Simulation summary

Compound, Space group, System, Theory, Remark, Result
the third transition state in the aqueous cleavage of the Si-Si bond of Si(OH)3-Si(SiH3)(GeH3)2 (a cluster model of SiGe) by F⁻, -, "3 further explicit waters, etchant at 1 mol/L, associative path; at this point: H transfer", ωB97M-V/SMD//B3LYP-D4, -, intrinsic atomic orbital charge on the central Si 1.95 e; intrinsic atomic orbital charge on the leaving Si -0.23 e
a-InGaZnO (In:Ga:Zn = 2:3:1), -, "O atom (bonded to 1 In and 2 Ga; 2.41 Å from the defect) at an O vacancy (charge +2; the missing O was bonded to 2 In and 2 Ga; nearest metals Ga at 2.1 Å, In at 2.3 Å, Ga at 2.4 Å, In at 2.7 Å and Ga at 3.3 Å)", r2SCAN meta-GGA, such values missed their lab check; a learned potential made the glass, quadrupole coupling C_Q of ¹⁷O 5.09 MHz; field-gradient asymmetry η 0.04
4H-SiC, P63mc, "Be on C's site, 4H polytype, charge +1, spin 3/2, on the quasi-cubic site of C, about C3v symmetry, nucleus: C with 4 Si at 1.87 to 1.89 Å, 3.12 Å from the atom with the most spin, mean of 6 alike", r²SCAN on HSE06 geometries, this charge is never the stable one, net spin on the atom (in its Voronoi cell) 0.070 electrons
"initially bare Si(111), with adatoms and rest atoms (2×2), after adsorbing 3.9 I per nm²", -, "removal of one surface atom as SiI2(g), 1.53 nm² cell", HSE06//r²SCAN+rVV10, "not checked against measurements; a rebuilt layer, which a real surface needn't reach; an upper bound", "removal energy (at the easiest site found, with any ligands taken from the surface) 4.32 eV"
an N vacancy near the interface of HfO2 on GaN(0001), -, "6.2 Å into the GaN from interface 2, the N face, (000-1), of GaN against HfO2, total charge +2, reaction: H in the N vacancy → the vacancy + H on a nearby anion", r2SCAN meta-GGA, one path at one site in one model; an end point may not be fully relaxed; a higher saddle may be missing; the products have a lower arrangement; only H's modes are counted; not checked against measurements, zero-point correction to the forward barrier (with hydrogen) -0.004 eV; zero-point correction to the forward barrier (with deuterium) -0.003 eV; zero-point correction to the reverse barrier (with hydrogen) -0.174 eV; zero-point correction to the reverse barrier (with deuterium) -0.123 eV; zero-point correction to the reaction energy (with hydrogen) 0.170 eV; zero-point correction to the reaction energy (with deuterium) 0.120 eV
C diffusion along the coincidence interface of Ir(111) with bcc Ta(110), -, "6:5 coincidence cell, rotation angle 19.5°, Ta strained by 0.8% and -1.3%", RPBE, the same calculation in r2SCAN missed its lab check; an idealized interface; the defect probably lies lower away from the interface; a lower state lies just beyond the searched zone, energy of the interstitial C above the most stable state of C there 0.00 eV
2H-molybdenum ditelluride, -, boron at the molybdenum position (BMo), r²SCAN+rVV10 with HSE06 band edges, such peaks were too low in GaN; this method missed its lab check on levels, emission peak if radiative (hole capture at charge -1) 0.53 eV
glassy Ga2O3, -, "H atom (of a hydroxyl; nearest O at 0.978 and 1.98 Å; its O has Ga at 1.83 Å (which has 4 O), Ga at 2.03 Å (6 O)) at interstitial H (charge -1; as a hydroxyl; nearest metals Ga at 2.3 Å, Ga at 2.5 Å, Ga at 2.7 Å, Ga at 2.8 Å and Ga at 3.0 Å)", r2SCAN meta-GGA, "such values missed their lab check, which had only other elements; a learned potential made the glass; metals trap two of the electrons; includes a lasting rearrangement of the glass", quadrupole coupling C_Q of ²H 0.251 MHz; field-gradient asymmetry η 0.12
Q³ α-cristobalite SiO2(101) surface (4.9 SiOH nm⁻²), -, "band of the Si-O stretch of O bonded to Si and Sn (mixed with the Sn-O stretch of O bonded to Si and Sn; one mode per cell) at the reacting site after the step O-SiMe3* + Sn(NMe2)4 → O-Sn(NMe2)3* + SiMe3(NMe2) (earlier: SiMe3(NMe2) binds at O-H and loses NMe2 as HNMe2), 1.6 nm² per periodic cell", DFT (PBEsol), "not checked against measurements; the product may have lower forms; rough, from few k-points", "infrared intensity (per cell, summed over both in-plane directions) 50 km/mol"
amorphous Ga-Zn-O with Ga:Zn = 5:1, -, "O atom (bonded to 3 Ga at 1.91 to 2.09 Å), sample 8, generated by quenching, no defect introduced", r2SCAN meta-GGA, such values missed their lab check; a learned potential made the glass, quadrupole coupling C_Q of ¹⁷O 2.56 MHz; field-gradient asymmetry η 0.58
cubic yttria, -, "cobalt at the yttrium position (CoY), charge -2, spin 1, on the Y site with 6 O at a mean 2.28 Å, about C1 symmetry, nucleus: O with 1 Co at 2.01 Å and 3 Y at 2.23 to 2.30 Å, 2.01 Å from the atom with the most spin", HSE06 hybrid DFT, -, net p spin on the atom (in its PAW sphere) 0.010 electrons
one S atom on free-standing pristine monolayer 1H-WSe2, -, where it lands, r²SCAN+rVV10, -, harmonic wavenumber of the guest with the sheet held still (highest mode) 405 cm-1